- α-aluminium oxide, Si–Ge defect pair (Si$_{\mathrm{Al}}$–Ge$_{\mathrm{Al}}$), charge +1, spin 1/2, about C1 symmetry: r2SCAN on HSE06 geometries (remark: this charge is never the stable one) summed spin population Σρ(Al) 0.01 electrons, summed spin population Σρ(Ge) 0.40 electrons, summed spin population Σρ(O) 0.58 electrons, summed spin population Σρ(Si) 0.00 electrons